Q: What does r2SCAN meta-GGA give for SrCuSi in P-6m2?
A: The mean Sr Bader volume is 19.7 Å³, the mean Cu Bader volume is 21.1 Å³ and the mean Si Bader volume is 26.9 Å³.